DFT results

## Zr2Ir (I4/mcm)
PET-OMat-S (machine-learned potential) results
volume: 20.5 A^3/atom

## InAl2P2Bi (Cm)
TASK results
conduction-band effective mass: 0.37 m_e

## CaPdAuP2 (I-4m2)
HSE06 results
electronic density of states near the Fermi level (within about 0.2 eV): 0.189 states/eV per atom

## BaLa2ZnSe5 (I4/mcm)
PBEsol results
ΘD (elastic): 236.9 K